Calculated properties

1. La₂Ta₂O₅Se₂ (I4/mmm): r2SCAN μ_0M_s 0.069 T, P(EF) -6 %